Calculated properties

G₀W₀@r²SCAN, with spin-orbit coupling where it matters, averaged at 300 K, over all directions run on cubic perovskite PbHfO3 finished: mean hole mass by G0W0 = 1.11 mₑ
G₀W₀@r²SCAN, with spin-orbit coupling where it matters, averaged at 300 K, over all directions run on In3AlP4 (P-43m) finished: mean hole mass by G0W0 = 0.681 mₑ
G₀W₀@r²SCAN, with spin-orbit coupling where it matters, averaged at 300 K, over all directions run on Sn2Sb2Te5 (P-3m1) finished: mean hole mass by G0W0 = 0.325 mₑ
G₀W₀@r²SCAN, with spin-orbit coupling where it matters, averaged at 300 K, over all directions run on Li2HfO3 (Cmmm) finished: mean hole mass by G0W0 = 1.56 mₑ